{"formula": "NaZn2Al2", "sg": "I4/mmm", "case": "+1.2% shear strain between [001] and [110]", "xc": "DFT (LDA)", "density of states within about 0.2 eV of the Fermi level [states/eV per atom]": 0.372, "energy relative to the unstrained cell [meV/atom]": 0.295, "shear stress [GPa]": 0.394}
{"formula": "cubic Laves phase ZrMn2", "xc": "DFT-PBEsol", "density of states within about 0.2 eV of the Fermi level [states/eV per atom]": 1.093, "spin polarisation near the Fermi level [%]": 35.83, "shear modulus (Hill average) [GPa]": 48.47, "Young's modulus (Hill average) [GPa]": 134.6, "elastic constant C11 [GPa]": 269.3, "elastic constant C12 [GPa]": 165.5}
{"formula": "Hf5Nb3", "sg": "Pm, monoclinic", "case": "at a pressure of 10 GPa", "xc": "WC", "density of states within about 0.2 eV of the Fermi level [states/eV per atom]": 1.057}
{"formula": "Pt3Mg3SnSb", "sg": "Pmm2, orthorhombic", "xc": "DFT-PBE", "density of states within about 0.2 eV of the Fermi level [states/eV per atom]": 0.335}
{"formula": "Fe5CoPtMn", "sg": "P4/mmm", "xc": "DFT-PBEsol", "remark": "doubtful", "density of states within about 0.2 eV of the Fermi level [states/eV per atom]": 1.066, "spin polarisation near the Fermi level [%]": -17.82, "largest spin moment on one atom [μB]": 2.544}
{"formula": "FePt2Au", "sg": "P4/mmm, tetragonal", "xc": "DFT-PBEsol", "remark": "not the ground state", "density of states within about 0.2 eV of the Fermi level [states/eV per atom]": 0.973, "mean Fermi velocity [10⁵ m/s]": 3.019, "spin polarisation near the Fermi level [%]": -65.00, "shear modulus (Hill average) [GPa]": 77.39, "Young's modulus (Hill average) [GPa]": 208.6, "elastic constant C11 [GPa]": 292.2}
{"formula": "Ga2Al2N3As", "sg": "P3m1, trigonal", "case": "lattice parameters set to Ga2Al2N3P values", "xc": "SCAN", "density of states within about 0.2 eV of the Fermi level [states/eV per atom]": 0.130}
{"formula": "In2GaAlSe6", "sg": "R3, rhombohedral", "case": "+2% strain applied along the [0001] axis", "xc": "DFT-PBE", "remark": "doubtful", "density of states within about 0.2 eV of the Fermi level [states/eV per atom]": 0.020}
{"formula": "NiSn4", "sg": "Ccce, orthorhombic", "xc": "WC", "remark": "doubtful", "density of states within about 0.2 eV of the Fermi level [states/eV per atom]": 0.388}
{"formula": "TlSrHg2", "sg": "Fm-3m, cubic", "xc": "WC", "density of states within about 0.2 eV of the Fermi level [states/eV per atom]": 0.511, "mean Fermi velocity [10⁵ m/s]": 8.734}
{"formula": "TaNbTe2Se2", "case": "sheet", "xc": "DFT (r2SCAN)", "density of states within about 0.2 eV of the Fermi level [states/eV per atom]": 0.636}
{"formula": "TaWTe4", "case": "sheet, +3% biaxial strain in its plane", "xc": "DFT-PBEsol", "density of states within about 0.2 eV of the Fermi level [states/eV per atom]": 0.652, "energy relative to the unstrained cell [meV/atom]": 15.73, "mean in-plane stress, positive in tension [N/m]": 2.371}
{"formula": "RuRh", "sg": "C2, monoclinic", "case": "under biaxial strain of +0.5% in the (010) plane", "xc": "DFT-PBEsol", "density of states within about 0.2 eV of the Fermi level [states/eV per atom]": 0.964, "energy relative to the unstrained cell [meV/atom]": 1.223, "mean in-plane stress, positive in tension [GPa]": 3.175}
{"formula": "Ni3PtSi4", "sg": "Pm", "case": "+6.75% shear strain between [100] and [010]", "xc": "DFT (LDA)", "density of states within about 0.2 eV of the Fermi level [states/eV per atom]": 0.309}
{"formula": "BiFeO3", "sg": "R3c, rhombohedral", "case": "under biaxial strain of +0.5% in the (0001) plane", "xc": "DFT-PBEsol", "remark": "not the ground state", "density of states within about 0.2 eV of the Fermi level [states/eV per atom]": 0.609, "spin polarisation near the Fermi level [%]": -63.13, "largest spin moment on one atom [μB]": 2.825, "energy relative to the unstrained cell [meV/atom]": 0.391, "mean in-plane stress, positive in tension [GPa]": 1.263, "measured": "unstrained BiFeO3 (perovskite, R3c): ordered moment = 3.7 μB (for Fe, neutron diffraction)"}
{"formula": "AlMoCo2", "sg": "Cmmm, orthorhombic", "xc": "DFT-PBE", "density of states within about 0.2 eV of the Fermi level [states/eV per atom]": 0.773, "mean Fermi velocity [10⁵ m/s]": 2.812}
{"formula": "YCu2Er", "sg": "Fm-3m, cubic", "case": "lattice parameters set to YCu2In values", "xc": "DFT (r2SCAN)", "density of states within about 0.2 eV of the Fermi level [states/eV per atom]": 0.694, "mean Fermi velocity [10⁵ m/s]": 3.901, "spin polarisation near the Fermi level [%]": -26.92, "shear modulus (Hill average) [GPa]": 47.39, "Young's modulus (Hill average) [GPa]": 125.8, "elastic constant C11 [GPa]": 170.0}
{"formula": "La3Ag", "sg": "P63/mmc, hexagonal", "case": "at a pressure of 3 GPa", "xc": "DFT-PBEsol", "density of states within about 0.2 eV of the Fermi level [states/eV per atom]": 1.191}
{"formula": "InAlNSb", "sg": "R3m, rhombohedral", "case": "shear strain of +4.5% between the [0001] and [1-100] directions", "xc": "WC", "density of states within about 0.2 eV of the Fermi level [states/eV per atom]": 0.250, "energy relative to the unstrained cell [meV/atom]": 2.844, "shear stress [GPa]": 0.901}
{"formula": "Pt3Zn3Sn2", "sg": "Pm, monoclinic", "xc": "DFT-PBEsol", "density of states within about 0.2 eV of the Fermi level [states/eV per atom]": 0.323}
{"formula": "1T-PdTe2", "case": "under biaxial strain of -1% in the (0001) plane", "xc": "DFT-PBE", "density of states within about 0.2 eV of the Fermi level [states/eV per atom]": 0.502, "energy relative to the unstrained cell [meV/atom]": 1.914, "mean in-plane stress, positive in tension [GPa]": -1.130}
{"formula": "VTeSe", "sg": "P3m1, trigonal", "xc": "PBE+D3(BJ)", "density of states within about 0.2 eV of the Fermi level [states/eV per atom]": 0.583, "mean Fermi velocity [10⁵ m/s]": 3.116, "spin polarisation near the Fermi level [%]": 2.49, "largest spin moment on one atom [μB]": 0.780}
{"formula": "Ir2PdNiSi4", "sg": "Pm", "xc": "DFT-PBEsol", "density of states within about 0.2 eV of the Fermi level [states/eV per atom]": 0.264}
{"formula": "B2 TiRu", "case": "at a pressure of 2 GPa", "xc": "DFT-PBEsol", "density of states within about 0.2 eV of the Fermi level [states/eV per atom]": 0.263, "mean Fermi velocity [10⁵ m/s]": 6.976, "melting point [K]": 2567, "measured": "TiRu (CsCl type, Pm-3m) at ambient pressure: melting point = 2130 °C (congruent, assessed from thermal analysis)"}